formula & space group & case & method & remark & result \\
\hline
Al_i in amorphous Al$_{2}$SiO$_{5}$ & - & q = +3, cell-to-cell mean & r2SCAN & a learned potential made the glass & Bader charge of Al in the initial-state minimum before the hop 2.59 e; initial-state total magnetic moment for migration 0 μB; closest-atom distance from Al at the starting site for migration 1.77 angstrom; elastic strain energy of the glass network at the start of migration 6.87 eV \\
4H-silicon carbide & P6$_{3}$mc, hexagonal & Si monovacancy neighboring antisite C on the Si sublattice, 4H polytype, charge -1, spin 3/2, on the hexagonal site of Si and the quasi-cubic site of Si, about Cs symmetry, nucleus: Si with 4 C at 1.87 to 1.92 Å, 1.88 Å from the atom with the most spin, mean of 2 alike & HSE06 & - & atomic spin population (Voronoi partitioning) 0.006 electrons; PAW-sphere s spin population of the atom -0.004 electrons; net p-electron spin within the atom's projector augmented-wave sphere -0.009 electrons; integrated d spin density inside the atomic PAW sphere 0.010 electrons \\
clean Pt(111) & - & tricarbonyl(1,3-cyclohexadiene)ruthenium adsorbed, cell footprint 1.07 nm² & r2SCAN+rVV10 & its electronic state is in doubt; the adsorbed molecule has a nearly broken bond & non-dissociative adsorption energy (negative if bound) -3.21 eV \\
O-deficient orthorhombic Pca2_1 Hf$_{0.5}$Zr$_{0.5}$O$_{2}$ with uncompensated vacancies on 3.12% of the O sites & - & stress-free, single Hf$_{16}$Zr$_{16}$O$_{62}$ special quasirandom structure, collective polarization reversal through the nonpolar tetragonal intermediate & r2SCAN+rVV10 & - & mean anion travel with respect to the cation sublattice 0.611 angstrom; effective charge per anion over the polarization reversal path -1.96 e \\